Calculated properties

Ag2Al in #63 / SOGGA / density of states within about 0.4 eV of the Fermi level: 0.267 states/eV per atom
MoTe6TiV in #8 / optB86b-vdW / density of states within about 0.4 eV of the Fermi level: 0.610 states/eV per atom
Ga6NPSb4 in Pmm2 / DFT-LDA / density of states within about 0.4 eV of the Fermi level: 0.112 states/eV per atom
Bi2Sb6Sn3 in #160 / DFT (r2SCAN) / density of states within about 0.4 eV of the Fermi level: 0.360 states/eV per atom
Ag2AuSrY2 in #107 / MS-B86bl / density of states within about 0.4 eV of the Fermi level: 0.668 states/eV per atom
CrRh2Sn in #139, +2% uniaxial strain along [110] / HSE03 / density of states within about 0.4 eV of the Fermi level: 0.393 states/eV per atom / largest spin moment on one atom: 3.538 μB / energy relative to the unstrained cell: 4.420 meV/atom / uniaxial stress, positive in tension: 4.401 GPa
Al3Bi2O6Sb in #12 / hybrid DFT (HSE06) / density of states within about 0.4 eV of the Fermi level: 0.115 states/eV per atom / highest zone-centre vibration of the computed cell: 626.8 cm⁻¹ / energy of mixing from AlBiO2 and AlSbO2 in the C2/m structure: -0.397 meV/atom
MgCu4P2 in P42/mnm, -0.8% biaxial strain in the (001) plane / DFT (r2SCAN) / density of states within about 0.4 eV of the Fermi level: 0.136 states/eV per atom / energy relative to the unstrained cell: 0.873 meV/atom / mean in-plane stress, positive in tension: -1.381 GPa
Cu3Au-type Ni3Sn / MS2 / density of states within about 0.4 eV of the Fermi level: 0.728 states/eV per atom
MoRe2S5Te in #8 / BEEF-vdW / density of states within about 0.4 eV of the Fermi level: 0.461 states/eV per atom
Ba4Ge3O10 in #139, on the lattice of Ba4Sn3O10 / DFT (PBEsol) / density of states within about 0.4 eV of the Fermi level: 0.286 states/eV per atom
Mg2Au2Al in C2/m / OFR2 / density of states within about 0.4 eV of the Fermi level: 0.289 states/eV per atom
Mn2Sn2Y in #69 / DFT (PBEsol) / density of states within about 0.4 eV of the Fermi level: 0.736 states/eV per atom / spin polarisation near the Fermi level: -15.19 % / highest zone-centre vibration of the computed cell: 251.9 cm⁻¹ / largest spin moment on one atom: 2.478 μB
Ge3In2S6 in #160 / r2SCAN+rVV10 / density of states within about 0.4 eV of the Fermi level: 0.145 states/eV per atom
Re9CN2 in P-62m / DFT (r2SCAN) / density of states within about 0.4 eV of the Fermi level: 0.423 states/eV per atom / highest zone-centre vibration of the computed cell: 657.3 cm⁻¹ / energy of mixing from Re3N and Re3C in the P-6m2 structure: -4.760 meV/atom
MoNb7W4 in #139, on the lattice of Ta4Nb7Mo / DFT (PBEsol) / density of states within about 0.4 eV of the Fermi level: 0.874 states/eV per atom